Calculated properties

A sheet of B2PN was studied in MACE-MPA-0+D3(BJ) (machine-learned potential) (remark: doubtful: the cell and its end members may not have kept one structure), where its mixing energy relative to isostructural BN and BP sheets equals 426.9 meV/atom.